r2SCAN meta-GGA predicts that the Be$_{\mathrm{B}}$-C$_{\mathrm{N}}$ complex in BN [F-43m] (charge 0, atom: B with 1 C at 1.55 Å and 3 N at 1.55 to 1.61 Å, 1.5 Å from the defect) has a Bader charge of B (ground state) of 2.12 e and a change in the Bader charge of B (from the perfect crystal) of -0.07 e.